Compound; Symmetry; System; Method; Result; experiment
CoPd; R-3m; at 4.5 GPa; LDA; computed band gap 0.00 eV; Pd0.5Co0.5 (alloy) at ambient pressure: band gap = 0 eV (metallic, no gap)
CaLaNi2S6; Fm-3m; -; PBEsol; electronic density of states near the Fermi level (within about 0.2 eV) 0.655 states/eV per atom; -
CaTiO2F2; R3m; -; r2SCAN; computed direct band gap 3.233 eV; -
AsPO5; Cc; -; r²SCAN+D3(BJ)-ATM; computed direct band gap 3.923 eV; -
ZrTiN2; R-3m; -; PBEsol; "electronic density of states near the Fermi level (within about 0.2 eV) 0.402 states/eV per atom; Fermi-surface average of vF 6.745 10⁵ m/s"; -
mercury gallium sulfide (HgGa2S4); Fmm2; -; PET-MAD-S 1.6+D3(BJ) (machine-learned potential); ΔE relative to the I-4 configuration 16.38 meV/atom; -
Zr3NbO8; Pmmm; -; SevenNet-l3i5 (machine-learned potential); frequency of the lowest Γ-point optical mode (negative values denote imaginary frequencies) -209.7 cm⁻¹; -
Co3Ge2S2; R-3m; -1.2% uniaxial strain along [0001]; PET-OMat-S (machine-learned potential); "E_strain 1.154 meV/atom; σ_uniaxial (tensile > 0) -2.237 GPa"; -